Relaxed structures from a DFT study of a Si vacancy near the interface of Si4O5N2 on Si(001)

They can include metastable forms and reference structures, such as a clean host or a free molecule. Learned potentials proposed many of the starting structures, and made any amorphous part.

A periodic cell (H6N22O54Si153, charge +2), relaxed in r2SCAN:
235
Lattice="11.5491 0 0 0 11.5491 0 -0.5436 -0.5228 28.8671" pbc="T T T"
O 10.9 7.29 0.168
O 0.383 11.345 0.327
O 3.29 11.322 0.351
Si 10.287 11.418 0.506
Si 9.287 3.841 0.571
O 5.144 6.024 0.621
Si 4.932 11.251 0.636
Si 2.181 3.557 0.665
Si 4.562 7.535 0.673
Si 5.17 3.271 0.834
Si 9.455 7.443 1.001
Si 2.261 7.589 1.027
Si 1.831 11.349 1.141
Si 9.545 1.785 1.823
O 5.512 8.069 1.89
Si 1.781 5.527 2.037
Si 9.534 9.574 1.967
Si 5.455 5.224 2.055
Si 5.459 1.451 2.169
Si 9.37 5.514 2.232
Si 1.819 1.826 2.254
Si 5.51 9.663 2.32
Si 1.802 9.419 2.403
Si 7.569 1.708 3.28
Si 11.333 1.851 3.429
Si 7.382 5.59 3.425
Si 11.388 5.554 3.437
Si 7.603 9.641 3.407
Si 3.63 5.551 3.527
Si 11.315 9.449 3.529
Si 3.664 1.709 3.67
Si 3.658 9.563 3.784
Si 7.479 3.638 4.745
Si 7.483 7.597 4.714
Si 7.568 -0.079 4.84
Si 11.337 7.491 4.825
Si 11.343 11.44 4.805
Si 3.671 3.679 4.944
Si 11.357 3.699 4.87
Si 3.678 7.502 4.902
Si 3.606 11.438 5.118
Si 9.388 7.52 6.149
Si 5.63 3.664 6.228
Si 9.395 3.694 6.173
Si 1.706 7.519 6.211
Si 5.629 7.541 6.197
Si 9.462 11.422 6.222
Si 1.712 3.679 6.262
Si 1.605 11.396 6.326
Si 5.653 11.411 6.256
Si 9.425 9.453 7.541
Si 1.711 1.784 7.646
Si 5.624 1.77 7.618
Si 9.445 1.791 7.583
Si 1.713 5.622 7.608
Si 5.628 5.614 7.566
Si 9.395 5.619 7.553
Si 1.643 9.417 7.615
Si 5.596 9.458 7.574
Si 3.68 1.741 8.934
Si 3.676 5.625 8.924
Si 3.624 9.479 8.885
Si 7.523 9.477 8.93
Si 11.331 1.737 8.989
Si 7.552 1.754 8.974
Si 7.515 5.64 8.962
Si 11.311 5.62 8.957
Si 11.27 9.371 9.021
Si 3.662 -0.181 10.287
Si 7.516 -0.171 10.332
Si -0.146 3.708 10.328
Si 3.705 3.67 10.257
Si 7.526 3.72 10.32
Si 3.595 7.582 10.259
Si 7.464 7.575 10.316
Si -0.173 11.34 10.327
Si 11.202 7.444 10.472
Si 9.467 3.458 11.582
Si 1.81 3.613 11.639
Si 5.515 7.676 11.614
Si 1.772 -0.195 11.685
Si 5.562 -0.159 11.669
Si 5.601 3.691 11.652
Si 1.694 7.547 11.673
Si 9.459 11.323 11.658
Si 9.197 7.414 11.913
Si 5.651 5.717 12.849
Si 1.862 5.564 12.915
Si 5.589 1.76 13.014
Si 1.777 1.721 13.061
Si 9.475 1.677 13.082
Si 1.804 9.451 13.085
Si 5.615 9.535 13.121
Si 9.411 9.465 13.112
Si 7.856 5.995 13.713
Si 3.787 5.677 14.327
Si -0.14 1.654 14.441
Si 3.705 1.8 14.429
Si 7.511 1.779 14.366
Si 0.068 5.38 14.389
Si -0.149 9.424 14.389
Si 3.712 9.48 14.524
Si 7.552 9.703 14.539
Si 7.552 4.019 15.056
Si -0.126 7.363 15.497
Si 7.607 7.574 15.486
Si 3.708 3.795 15.724
Si -0.173 -0.263 15.836
Si 3.74 -0.094 15.824
Si -0.194 3.54 15.859
Si 3.77 7.497 15.853
Si 7.632 0.055 16.076
Si 5.766 4.493 16.633
Si 9.122 3.878 16.705
Si 9.501 7.087 16.776
Si 5.855 6.822 16.862
Si 1.732 6.868 16.934
Si 1.757 0.18 17.037
H 1.713 1.681 17.006
Si 1.809 4.364 17.077
Si 5.583 -0.01 17.311
N 9.319 5.431 17.395
Si 9.688 -0.019 17.495
O 8.316 2.735 17.634
O 6.162 3.99 18.176
O 1.381 7.852 18.198
O 5.388 10.138 18.199
N 5.64 1.393 18.396
O 6.392 6.995 18.4
N 9.785 7.644 18.398
O 10.256 1.141 18.535
Si 6.936 2.603 18.527
O 9.474 10.243 18.452
O 2.034 3.701 18.553
Si 9.723 6.013 18.945
Si 1.864 -0.039 19.375
O 11.158 5.455 19.441
Si 9.393 8.946 19.419
O 3.424 8.688 19.514
Si 4.443 9.958 19.54
N 3.582 -0.081 19.598
Si 1.818 8.39 19.671
Si 4.555 1.352 19.787
Si 7.156 7.065 19.843
Si 10.887 1.337 20.046
N 1.065 1.498 19.951
O 7.461 2.314 20.02
N 7.807 8.667 20.003
N 1.198 10.001 20.045
Si 1.945 3.046 20.051
N 8.499 5.928 20.104
N 3.502 2.537 20.586
O 1.369 7.115 20.651
O 10.386 9.032 20.747
O 7.576 -0.301 20.762
Si 0.453 5.717 20.816
H 6.11 6.817 20.836
O 5.42 9.712 20.799
O 10.618 0.001 20.902
O 10.183 2.527 20.893
O 1.335 4.31 20.963
Si 7.026 9.752 21.061
Si 7.091 1.198 21.178
Si -0.091 10.2 21.183
N 5.413 1.194 21.311
Si 9.014 5.665 21.726
N 10.753 5.892 22.02
H 2.98 0.497 22.082
Si 3.929 1.613 22.083
O 8.63 4.171 22.204
Si 9.277 2.696 22.258
O 8.029 1.663 22.402
O 8.076 6.715 22.524
O 7.321 9.286 22.594
O 0.553 10.37 22.666
Si 7.222 7.833 23.316
O 5.633 7.452 23.367
O 10.178 2.471 23.567
O 3.985 2.041 23.653
Si 10.956 6.176 23.719
H 1.201 4.687 23.766
O 10.803 7.758 24.078
Si 1.01 10.897 24.165
H 7.053 4.389 24.337
N 0.85 5.464 24.312
O 3.223 8.105 24.347
O 2.516 -0.055 24.363
O 9.627 5.55 24.435
O 0.048 0.561 24.609
Si 4.702 7.522 24.693
Si 3.586 1.042 24.922
Si 10.488 1.679 24.941
N 7.83 7.758 24.917
N 0.877 9.498 25.137
N 7.098 4.956 25.172
Si 8.373 6.091 25.314
O 4.907 0.267 25.445
O 4.593 6.034 25.373
Si 10.903 8.767 25.353
O 9.784 9.925 25.44
O 9.207 0.935 25.602
Si 2.192 8.509 25.555
N 5.374 8.621 25.838
O 11.015 2.787 25.981
Si 1.336 5.553 25.97
Si 7.057 8.838 26.04
N 7.268 10.561 26.038
O 3.023 1.959 26.132
Si 5.721 5.15 26.171
O 1.795 7.082 26.219
Si 8.896 11.03 26.245
O 2.462 4.474 26.407
Si 5.928 -0.078 26.673
O 10.873 7.923 26.73
O 2.953 9.371 26.682
N 5.085 3.679 26.81
N 8.86 6.158 26.941
Si 3.39 3.291 27.016
N -0.007 5.259 27.018
Si 4.451 9.099 27.19
O 6.485 1.302 27.323
Si -0.411 3.619 27.352
O 6.279 6.036 27.426
Si 10.447 6.517 27.426
O 7.455 8.385 27.558
O 9.222 11.029 27.843
Si 6.063 2.756 27.938
Si 7.615 6.796 27.943
N 5.093 10.54 27.906
O 0.691 2.834 28.23
O 9.857 3.586 28.307
O 4.387 7.898 28.258
O 7.4 3.458 28.517
H 1.187 7.324 28.546
N 3.171 2.982 28.739

A periodic cell (H6N22O54Si153, charge +3, net moment 1 μB), relaxed in r2SCAN:
235
Lattice="11.5491 0 0 0 11.5491 0 -0.5436 -0.5228 28.8671" pbc="T T T"
O 10.894 7.289 0.165
O 0.375 11.341 0.346
O 3.287 11.327 0.378
Si 10.275 11.419 0.498
Si 2.172 3.552 0.649
Si 9.278 3.844 0.561
O 5.144 6.024 0.625
Si 4.934 11.266 0.625
Si 4.564 7.537 0.665
Si 5.166 3.266 0.813
Si 9.446 7.441 0.989
Si 2.259 7.586 1.014
Si 1.822 11.351 1.146
Si 9.536 1.788 1.823
O 5.517 8.082 1.876
Si 1.772 5.525 2.038
Si 9.524 9.569 1.965
Si 5.452 5.223 2.054
Si 5.46 1.465 2.182
Si 9.362 5.514 2.229
Si 1.81 1.836 2.269
Si 5.514 9.666 2.332
Si 1.795 9.403 2.41
Si 7.57 1.708 3.285
Si 11.32 1.849 3.429
Si 7.379 5.585 3.424
Si 11.378 5.55 3.431
Si 7.604 9.643 3.413
Si 3.621 5.539 3.519
Si 11.304 9.457 3.523
Si 3.66 1.703 3.671
Si 3.654 9.568 3.779
Si 7.473 3.639 4.75
Si 7.478 7.594 4.713
Si 7.564 -0.08 4.847
Si 11.334 7.488 4.821
Si 11.336 11.437 4.813
Si 3.664 3.678 4.95
Si 11.35 3.701 4.874
Si 3.674 7.494 4.896
Si 3.6 11.431 5.125
Si 9.383 7.522 6.144
Si 5.623 3.661 6.229
Si 9.389 3.692 6.175
Si 1.702 7.521 6.204
Si 5.624 7.543 6.193
Si 9.455 11.424 6.227
Si 1.704 3.675 6.263
Si 1.6 11.398 6.328
Si 5.649 11.412 6.259
Si 9.39 5.619 7.55
Si 9.421 9.451 7.541
Si 5.613 1.769 7.62
Si 9.438 1.792 7.587
Si 1.708 5.623 7.604
Si 5.615 5.615 7.562
Si 1.64 9.416 7.616
Si 5.591 9.456 7.574
Si 1.701 1.783 7.652
Si 3.67 1.741 8.937
Si 3.668 5.627 8.924
Si 3.62 9.478 8.886
Si 7.519 9.473 8.931
Si 7.541 1.749 8.972
Si 11.322 1.739 8.993
Si 7.507 5.643 8.954
Si 11.306 5.625 8.953
Si 11.266 9.37 9.02
Si 3.656 -0.182 10.288
Si 7.509 -0.174 10.332
Si -0.149 3.715 10.328
Si 3.694 3.672 10.258
Si 7.503 3.718 10.307
Si 3.59 7.582 10.261
Si 7.456 7.572 10.315
Si -0.176 11.339 10.327
Si 11.199 7.446 10.472
Si 9.45 3.415 11.544
Si 1.803 3.615 11.645
Si 5.51 7.675 11.617
Si 1.767 -0.195 11.686
Si 5.557 -0.162 11.669
Si 5.589 3.691 11.654
Si 1.689 7.55 11.676
Si 9.454 11.32 11.657
Si 9.191 7.409 11.913
Si 1.86 5.568 12.917
Si 5.643 5.716 12.851
Si 5.581 1.76 13.012
Si 1.773 1.721 13.061
Si 9.469 1.671 13.089
Si 1.802 9.453 13.086
Si 5.61 9.535 13.121
Si 9.408 9.463 13.115
Si 7.849 5.997 13.713
Si 3.782 5.68 14.331
Si -0.142 1.656 14.442
Si 3.7 1.8 14.43
Si 7.502 1.777 14.367
Si 0.083 5.389 14.411
Si -0.153 9.429 14.39
Si 3.708 9.482 14.526
Si 7.546 9.705 14.539
Si 7.551 4.017 15.054
Si -0.129 7.374 15.504
Si 7.605 7.576 15.486
Si 3.704 3.795 15.724
Si -0.177 -0.26 15.836
Si 3.735 -0.093 15.826
Si -0.197 3.541 15.863
Si 3.767 7.501 15.855
Si 7.627 0.056 16.077
Si 5.763 4.494 16.631
Si 9.12 3.88 16.708
Si 9.497 7.09 16.78
Si 5.852 6.822 16.862
Si 1.732 6.871 16.942
Si 1.753 0.182 17.04
H 1.707 1.683 17
Si 1.81 4.367 17.082
Si 5.577 -0.009 17.314
N 9.316 5.433 17.394
Si 9.684 -0.017 17.497
O 8.31 2.736 17.628
O 6.16 3.992 18.171
O 1.375 7.856 18.2
O 5.383 10.139 18.198
N 5.635 1.395 18.393
O 6.392 6.996 18.395
N 9.78 7.646 18.398
O 9.467 10.243 18.448
O 10.253 1.144 18.53
Si 6.932 2.605 18.527
O 2.031 3.7 18.552
Si 9.719 6.015 18.946
Si 1.859 -0.037 19.379
O 11.155 5.458 19.438
Si 9.386 8.948 19.421
O 3.419 8.689 19.513
Si 4.438 9.959 19.54
N 3.577 -0.079 19.595
Si 1.814 8.393 19.675
Si 4.55 1.354 19.786
Si 7.151 7.066 19.843
Si 10.883 1.341 20.044
N 1.06 1.5 19.95
O 7.457 2.315 20.017
N 7.8 8.667 20.002
N 1.193 10.004 20.047
Si 1.94 3.047 20.053
N 8.493 5.929 20.102
N 3.498 2.539 20.585
O 1.364 7.117 20.652
O 10.38 9.034 20.747
O 7.572 -0.3 20.758
Si 0.45 5.718 20.814
H 6.102 6.816 20.832
O 5.415 9.713 20.799
O 10.611 0.004 20.899
O 10.177 2.532 20.887
O 1.331 4.311 20.963
Si 7.02 9.754 21.059
Si 7.087 1.199 21.177
Si -0.099 10.203 21.182
N 5.41 1.196 21.31
Si 9.009 5.665 21.724
N 10.748 5.892 22.017
H 2.977 0.498 22.082
Si 3.926 1.615 22.081
O 8.625 4.172 22.205
Si 9.272 2.697 22.253
O 8.025 1.664 22.4
O 8.071 6.714 22.526
O 7.318 9.289 22.593
O 0.541 10.374 22.667
Si 7.217 7.835 23.311
O 5.627 7.455 23.363
O 10.177 2.47 23.559
O 3.979 2.043 23.652
Si 10.951 6.176 23.714
H 1.204 4.695 23.761
O 10.795 7.757 24.077
Si 1.002 10.898 24.163
H 7.048 4.39 24.331
N 0.846 5.467 24.31
O 3.214 8.111 24.347
O 2.51 -0.057 24.361
O 9.626 5.548 24.436
O 0.044 0.562 24.617
Si 4.694 7.527 24.685
Si 3.579 1.04 24.914
Si 10.481 1.68 24.933
N 7.823 7.757 24.915
N 0.869 9.5 25.138
N 7.093 4.956 25.168
Si 8.369 6.091 25.306
Si 10.897 8.767 25.349
O 4.9 0.267 25.442
O 4.585 6.04 25.37
O 9.777 9.925 25.437
O 9.199 0.938 25.597
Si 2.183 8.512 25.554
N 5.368 8.626 25.834
O 11 2.792 25.976
Si 1.33 5.558 25.965
Si 7.052 8.838 26.035
N 7.264 10.561 26.037
O 3.018 1.955 26.131
Si 5.715 5.156 26.16
O 1.791 7.084 26.223
Si 8.893 11.032 26.235
O 2.455 4.477 26.409
Si 5.926 -0.075 26.661
O 10.866 7.926 26.729
O 2.943 9.375 26.685
N 5.077 3.683 26.802
N 8.853 6.157 26.937
Si 3.385 3.291 26.999
N -0.011 5.261 27.018
Si 4.444 9.103 27.181
O 6.484 1.303 27.316
Si -0.42 3.623 27.343
O 6.269 6.035 27.424
Si 10.44 6.518 27.42
O 7.445 8.386 27.556
O 9.223 11.033 27.837
Si 6.06 2.758 27.919
Si 7.607 6.797 27.933
N 5.085 10.547 27.902
O 0.678 2.829 28.224
O 9.854 3.591 28.309
O 4.381 7.907 28.256
O 7.39 3.46 28.516
H 1.179 7.328 28.538
N 3.163 2.98 28.734

A periodic cell (H6N22O54Si153, charge +4), relaxed in r2SCAN:
235
Lattice="11.5491 0 0 0 11.5491 0 -0.5436 -0.5228 28.8671" pbc="T T T"
O 10.892 7.288 0.164
O 0.373 11.34 0.363
O 3.29 11.329 0.397
Si 10.272 11.42 0.491
Si 2.172 3.547 0.64
Si 9.276 3.846 0.551
O 5.147 6.023 0.628
Si 4.94 11.275 0.616
Si 4.569 7.538 0.66
Si 5.168 3.262 0.799
Si 9.443 7.439 0.979
Si 2.261 7.582 1.005
Si 1.822 11.35 1.151
Si 9.531 1.791 1.832
O 5.522 8.088 1.871
Si 1.773 5.523 2.044
Si 9.517 9.564 1.971
Si 5.455 5.221 2.054
Si 5.465 1.473 2.189
Si 9.363 5.514 2.231
Si 1.807 1.841 2.28
Si 5.517 9.665 2.341
Si 1.794 9.389 2.415
Si 7.571 1.707 3.292
Si 11.317 1.848 3.43
Si 11.378 5.545 3.428
Si 7.381 5.581 3.425
Si 7.605 9.646 3.421
Si 3.621 5.53 3.517
Si 11.3 9.463 3.52
Si 3.662 1.7 3.671
Si 3.651 9.568 3.779
Si 7.477 7.593 4.717
Si 7.472 3.64 4.759
Si 11.336 7.486 4.822
Si 11.336 11.435 4.822
Si 7.565 -0.08 4.856
Si 11.347 3.702 4.883
Si 3.675 7.488 4.897
Si 3.662 3.677 4.956
Si 3.602 11.425 5.13
Si 9.383 7.524 6.144
Si 5.621 3.659 6.233
Si 9.388 3.691 6.181
Si 1.704 7.522 6.202
Si 5.622 7.542 6.194
Si 9.454 11.426 6.234
Si 1.704 3.672 6.266
Si 1.603 11.401 6.33
Si 5.649 11.414 6.263
Si 9.422 9.451 7.543
Si 5.611 1.768 7.625
Si 9.437 1.791 7.594
Si 1.706 5.622 7.606
Si 5.61 5.615 7.565
Si 9.391 5.619 7.552
Si 1.643 9.416 7.618
Si 5.591 9.457 7.576
Si 1.699 1.781 7.657
Si 3.668 1.742 8.941
Si 3.666 5.628 8.927
Si 3.62 9.476 8.889
Si 7.518 9.473 8.932
Si 11.321 1.742 8.998
Si 7.539 1.751 8.975
Si 7.505 5.646 8.953
Si 11.306 5.627 8.955
Si 11.267 9.37 9.02
Si 3.657 -0.182 10.29
Si 7.51 -0.173 10.332
Si -0.15 3.715 10.331
Si 3.689 3.673 10.26
Si 7.498 3.719 10.305
Si 3.587 7.581 10.264
Si 7.454 7.573 10.315
Si -0.174 11.339 10.328
Si 11.199 7.447 10.473
Si 9.444 3.413 11.543
Si 1.8 3.619 11.649
Si 5.509 7.674 11.618
Si 1.765 -0.195 11.688
Si 5.558 -0.163 11.671
Si 5.586 3.695 11.655
Si 1.687 7.55 11.68
Si 9.454 11.322 11.658
Si 9.188 7.409 11.91
Si 1.862 5.57 12.923
Si 5.639 5.716 12.854
Si 5.58 1.761 13.01
Si 1.774 1.722 13.061
Si 9.469 1.671 13.091
Si 1.805 9.453 13.087
Si 5.61 9.534 13.12
Si 9.41 9.462 13.113
Si 7.849 5.995 13.71
Si 3.782 5.682 14.335
Si -0.142 1.656 14.444
Si 3.699 1.801 14.432
Si 7.501 1.776 14.367
Si 0.086 5.386 14.417
Si -0.152 9.429 14.39
Si 3.71 9.483 14.528
Si 7.547 9.704 14.538
Si 7.551 4.014 15.053
Si -0.129 7.373 15.503
Si 7.606 7.575 15.482
Si 3.704 3.796 15.725
Si -0.174 -0.26 15.834
Si 3.735 -0.092 15.825
Si -0.194 3.539 15.866
Si 3.769 7.503 15.857
Si 7.627 0.053 16.074
Si 5.763 4.492 16.633
Si 9.121 3.879 16.71
Si 9.496 7.089 16.782
Si 5.854 6.821 16.863
Si 1.734 6.872 16.947
Si 1.754 0.184 17.043
H 1.706 1.685 16.994
Si 1.812 4.369 17.087
Si 5.577 -0.01 17.318
N 9.317 5.432 17.391
Si 9.687 -0.017 17.501
O 8.31 2.734 17.624
O 6.162 3.992 18.169
O 1.372 7.86 18.197
O 5.382 10.137 18.195
N 5.637 1.395 18.392
O 6.397 6.996 18.392
N 9.779 7.646 18.396
O 9.466 10.241 18.444
O 10.256 1.145 18.529
Si 6.933 2.603 18.528
O 2.035 3.699 18.553
Si 9.719 6.014 18.947
Si 1.861 -0.036 19.385
O 11.157 5.457 19.434
Si 9.386 8.947 19.421
O 3.419 8.688 19.509
Si 4.438 9.958 19.541
N 3.579 -0.079 19.592
Si 1.814 8.394 19.676
Si 4.552 1.354 19.787
Si 7.151 7.066 19.843
Si 10.884 1.342 20.045
N 1.062 1.5 19.95
O 7.46 2.314 20.017
N 7.8 8.667 20.001
N 1.194 10.005 20.047
Si 1.942 3.048 20.056
N 8.493 5.928 20.101
N 3.5 2.539 20.585
O 1.363 7.117 20.649
O 10.38 9.034 20.744
O 7.573 -0.3 20.755
Si 0.45 5.718 20.812
H 6.099 6.815 20.829
O 5.415 9.713 20.798
O 10.61 0.004 20.897
O 10.178 2.534 20.885
O 1.331 4.312 20.962
Si 7.021 9.755 21.058
Si 7.09 1.198 21.177
Si -0.1 10.203 21.181
N 5.411 1.196 21.31
Si 9.008 5.663 21.722
N 10.747 5.892 22.014
H 2.978 0.5 22.082
Si 3.928 1.617 22.081
O 8.624 4.172 22.205
Si 9.272 2.698 22.25
O 8.028 1.662 22.4
O 8.072 6.712 22.526
O 7.319 9.29 22.593
O 0.54 10.371 22.667
Si 7.217 7.835 23.307
O 5.627 7.457 23.361
O 10.179 2.473 23.557
O 3.979 2.045 23.653
Si 10.952 6.176 23.71
H 1.22 4.71 23.753
O 10.792 7.757 24.075
Si 1.001 10.896 24.159
H 7.046 4.391 24.326
N 0.847 5.469 24.309
O 3.212 8.115 24.349
O 2.509 -0.06 24.361
O 9.629 5.546 24.438
O 0.043 0.56 24.616
Si 4.692 7.53 24.68
Si 3.577 1.038 24.909
Si 10.482 1.68 24.927
N 7.822 7.756 24.913
N 0.867 9.501 25.139
N 7.092 4.955 25.165
Si 8.369 6.09 25.3
Si 10.896 8.766 25.345
O 4.899 0.266 25.442
O 4.582 6.043 25.369
O 9.775 9.923 25.437
O 9.2 0.942 25.596
Si 2.181 8.513 25.554
N 5.367 8.628 25.832
O 11.003 2.789 25.974
Si 1.33 5.561 25.961
Si 7.053 8.838 26.03
N 7.266 10.561 26.038
O 3.017 1.95 26.131
Si 5.714 5.159 26.152
O 1.793 7.085 26.229
Si 8.894 11.034 26.227
O 2.453 4.478 26.412
Si 5.929 -0.074 26.653
O 10.863 7.927 26.729
O 2.939 9.376 26.69
N 5.076 3.684 26.797
N 8.85 6.154 26.935
Si 3.384 3.29 26.987
N -0.011 5.262 27.018
Si 4.443 9.105 27.175
O 6.49 1.303 27.313
Si -0.42 3.624 27.334
O 6.264 6.033 27.423
Si 10.438 6.518 27.414
O 7.443 8.386 27.555
O 9.227 11.037 27.835
Si 6.061 2.758 27.904
Si 7.603 6.796 27.924
N 5.084 10.552 27.901
O 0.672 2.826 28.225
O 9.854 3.589 28.307
O 4.384 7.915 28.259
O 7.384 3.462 28.517
H 1.174 7.326 28.533
N 3.163 2.978 28.731

A periodic cell (H6N22O54Si153, charge +2), relaxed in r2SCAN:
235
Lattice="11.5491 0 0 0 11.5491 0 -0.5436 -0.5228 28.8671" pbc="T T T"
O 10.887 7.292 0.161
O 0.378 11.342 0.356
O 3.287 11.317 0.382
Si 10.28 11.418 0.52
Si 9.281 3.842 0.58
O 5.144 6.028 0.629
Si 4.936 11.257 0.639
Si 2.175 3.552 0.658
Si 4.565 7.54 0.675
Si 5.165 3.276 0.822
Si 9.445 7.443 0.997
Si 2.261 7.586 1.036
Si 1.827 11.345 1.163
Si 9.55 1.786 1.854
O 5.528 8.081 1.878
Si 9.529 9.566 1.995
Si 5.456 5.226 2.061
Si 1.783 5.521 2.059
Si 5.472 1.465 2.171
Si 9.368 5.518 2.247
Si 1.821 1.831 2.28
Si 5.514 9.665 2.339
Si 1.801 9.403 2.429
Si 7.573 1.71 3.303
Si 7.381 5.589 3.442
Si 7.601 9.646 3.437
Si 11.342 1.838 3.464
Si 3.635 5.545 3.538
Si 11.388 5.544 3.455
Si 11.314 9.449 3.554
Si 3.683 1.71 3.672
Si 3.66 9.565 3.799
Si 7.485 7.593 4.741
Si 7.489 3.643 4.772
Si 7.572 -0.075 4.872
Si 11.368 3.694 4.906
Si 3.687 7.496 4.923
Si 11.348 7.48 4.855
Si 11.36 11.42 4.861
Si 3.687 3.678 4.962
Si 3.622 11.443 5.13
Si 9.404 3.69 6.203
Si 1.721 7.515 6.239
Si 5.632 7.541 6.227
Si 9.391 7.516 6.173
Si 1.739 3.673 6.285
Si 5.639 3.665 6.254
Si 5.651 11.419 6.286
Si 9.46 11.428 6.258
Si 1.652 11.412 6.368
Si 5.621 1.774 7.648
Si 9.441 1.79 7.621
Si 1.737 5.611 7.64
Si 5.64 5.614 7.598
Si 9.409 5.613 7.584
Si 1.733 9.416 7.643
Si 9.438 9.448 7.561
Si 5.62 9.461 7.605
Si 1.688 1.796 7.7
Si 3.673 1.726 8.967
Si 7.536 1.767 9.002
Si 3.7 5.603 8.97
Si 7.527 5.616 9
Si 11.334 5.633 8.979
Si 3.699 9.397 8.986
Si 7.531 9.454 8.971
Si 11.336 9.467 8.969
Si 11.31 1.843 9.054
Si 7.53 -0.172 10.341
Si -0.17 -0.143 10.325
Si 3.641 3.653 10.299
Si -0.169 7.558 10.344
Si 3.671 11.34 10.31
Si 7.495 3.688 10.357
Si 11.253 3.773 10.443
Si 3.777 7.479 10.419
Si 7.553 7.545 10.358
Si 1.764 -0.175 11.695
Si 9.469 -0.075 11.679
Si 5.553 3.576 11.668
Si 1.724 3.657 11.664
Si 1.776 7.556 11.687
Si 9.459 7.639 11.724
Si 5.577 11.274 11.676
Si 9.291 3.848 11.865
Si 5.738 7.409 11.866
Si 5.534 1.644 13.016
Si 1.749 5.59 12.957
Si 1.727 1.745 13.061
Si 9.402 1.817 13.083
Si 5.673 9.425 13.144
Si 1.828 9.468 13.086
Si 9.501 9.583 13.059
Si 5.727 5.334 13.209
Si 9.233 5.885 13.28
Si -0.211 5.509 14.274
Si 3.669 5.613 14.344
Si -0.202 1.73 14.438
Si 7.438 1.725 14.39
Si 3.646 1.77 14.444
Si -0.12 9.46 14.416
Si 3.738 9.438 14.515
Si 7.631 9.572 14.496
Si 7.117 4.026 14.974
Si 7.838 7.302 15.169
Si 0.025 7.409 15.551
Si -0.184 -0.195 15.818
Si 3.716 -0.14 15.814
Si -0.292 3.656 15.782
Si 3.526 3.756 15.763
Si 3.838 7.464 15.842
Si 7.617 -0.043 16.066
Si 8.978 3.959 16.532
Si 5.563 4.441 16.715
Si 5.98 6.742 16.674
Si 9.594 7.086 16.719
Si 1.746 0.174 17.043
H 1.784 1.673 17.045
Si 1.798 6.888 16.968
Si 1.661 4.376 17.098
Si 5.559 -0.054 17.295
N 9.32 5.432 17.332
Si 9.677 -0.01 17.484
O 8.191 2.797 17.463
O 6.055 3.986 18.244
O 6.614 7.037 18.161
O 1.425 7.852 18.243
O 5.362 10.117 18.213
N 5.599 1.382 18.341
N 9.778 7.633 18.363
O 9.53 10.238 18.436
O 10.183 1.175 18.532
Si 6.887 2.6 18.461
O 1.936 3.71 18.568
Si 9.712 5.994 18.894
Si 1.841 -0.052 19.378
O 11.145 5.457 19.425
Si 9.406 8.937 19.389
N 3.562 -0.085 19.596
O 3.431 8.678 19.598
Si 4.432 9.958 19.564
Si 4.525 1.359 19.742
Si 7.178 7.075 19.7
Si 1.824 8.381 19.717
N 1.032 1.481 19.95
O 7.499 2.265 19.913
Si 10.854 1.334 20.032
N 7.808 8.669 19.961
Si 1.898 3.039 20.052
N 8.486 5.921 20.053
N 1.191 9.994 20.069
N 3.467 2.531 20.565
H 6.043 6.81 20.59
O 7.584 -0.308 20.729
O 1.352 7.105 20.687
O 10.375 9.017 20.737
Si 0.428 5.711 20.811
O 5.428 9.73 20.813
O 10.583 -0.009 20.88
O 10.181 2.53 20.899
O 1.297 4.298 20.985
Si 7.037 9.746 21.034
Si 7.096 1.198 21.106
N 5.418 1.229 21.249
Si -0.117 10.198 21.176
Si 8.981 5.668 21.682
Si 3.938 1.611 22.05
N 10.716 5.897 22.004
H 3.021 0.469 22.07
Si 9.255 2.703 22.242
O 8.605 4.176 22.176
O 8.004 1.675 22.349
O 8.025 6.701 22.485
O 7.34 9.283 22.569
O 0.506 10.382 22.67
Si 7.207 7.834 23.289
O 5.612 7.475 23.351
O 3.991 2.035 23.627
O 10.125 2.474 23.576
H 1.208 4.724 23.735
Si 10.928 6.179 23.699
O 10.777 7.761 24.072
Si 0.983 10.907 24.158
O 2.49 -0.042 24.35
H 7.036 4.395 24.327
N 0.822 5.468 24.302
O 3.205 8.116 24.343
O 9.605 5.551 24.424
O 0.024 0.571 24.615
Si 4.687 7.534 24.679
Si 3.575 1.045 24.896
Si 10.459 1.684 24.942
N 7.809 7.757 24.898
N 0.859 9.505 25.132
N 7.084 4.956 25.167
Si 8.356 6.095 25.302
Si 10.887 8.768 25.345
O 4.886 0.261 25.439
O 4.583 6.045 25.362
Si 2.173 8.515 25.549
O 9.767 9.925 25.45
O 9.189 0.937 25.623
N 5.358 8.627 25.833
O 10.987 2.793 25.985
Si 1.318 5.558 25.955
Si 7.043 8.839 26.026
N 7.255 10.563 26.041
O 3.018 1.968 26.109
Si 5.708 5.159 26.16
O 1.782 7.084 26.213
Si 8.883 11.029 26.256
O 2.448 4.481 26.401
Si 5.911 -0.076 26.664
O 10.863 7.925 26.724
O 2.934 9.374 26.682
N 5.073 3.688 26.805
N 8.846 6.161 26.931
Si 3.379 3.295 26.999
N -0.019 5.262 27.014
Si 4.435 9.102 27.184
O 6.465 1.306 27.314
Si -0.424 3.625 27.351
O 6.266 6.038 27.422
Si 10.434 6.52 27.417
O 7.443 8.385 27.546
Si 6.055 2.762 27.928
Si 7.604 6.799 27.934
N 5.077 10.544 27.904
O 9.214 11.023 27.858
O 0.68 2.837 28.229
O 9.856 3.6 28.327
O 4.37 7.903 28.256
O 7.397 3.445 28.521
H 1.181 7.317 28.556
N 3.162 2.98 28.731
